DFT results

Task: estimate the HSE06 result for AuYNa2I5Br (space group No. 1).
Answer: calculated band gap 3.53 eV